Simulation summary

Yb2MnH6 (Fm-3m, #225)
functional: DFT (r2SCAN)
μ_0M_s: 0.14 T
spin polarization at the Fermi level: -100 %

Fe6GaB2 (Immm)
functional: DFT (r2SCAN)
μ_0M_s: 1.79 T
spin polarization at the Fermi level: -34 %